Computed values

Q: What does HSE06 hybrid DFT give for Nb₂B₃ (No. 63) (DFT-r2SCAN optimised structure, c0 < a0 < b0)?
A: The resistivity–mean free path product for transport along a, constant-λ approximation is 10.8 ×10⁻¹⁶ Ω m², the product of bulk resistivity and electron mean free path for current along b, with constant mean free path is 14.9 ×10⁻¹⁶ Ω m², the ρ₀λ product along c (constant mean free path approximation) is 8.72 ×10⁻¹⁶ Ω m² and the ρλ (constant λ, from direction-averaged σ) is 10.9 ×10⁻¹⁶ Ω m².

Q: What does r2SCAN meta-GGA give for interstitial O in amorphous InGaZnO4 (cooled at 3 K/ps) (at a site where it rests at charge 0 as a peroxide ion, with O bonded to Zn at 2.08 Å, Ga at 2.20 Å, Zn at 2.21 Å, and O bonded to Ga at 1.93 Å, In at 2.20 Å) (remark: a learned potential made the glass; not checked against measurements, and a related check on crystals missed; one site in one model)?
A: The (0/2-) transition level above the valence band is 0.76 eV.

Task: estimate the PBEsol ΔSCF on r2SCAN geometries result for a zirconium-on-aluminum substitution in 2H-AlN (charge +1, atom: N with 4 Al at 1.91 to 1.96 Å and 1 Zr at 2.91 Å, 2.9 Å from the defect) (remark: such values missed their lab check).
Answer: ΔEB(N 1s) relative to the perfect crystal 0.77 eV

Task: estimate the TASK result for an N vacancy near the interface of Si3N4 on Si(111) (4.2 Å into the amorphous Si3N4 from interface 2, at a site bonded to 3 Si) (remark: one site in one model; includes a wider rearrangement of the stack; not converged with the cell's size; the same calculation in HSE06 missed its lab check).
Answer: (+1/0) charge transition level above the Si VBM 0.51 eV